Task: estimate the r²SCAN result for Zr₂CoZn (P4/mmm) (using the Ti₂CoZn cell parameters).
Answer: mean distance to the nearest neighbour 2.610 Å and mean distance from the Zr site to its 14 nearest neighbours 2.806 Å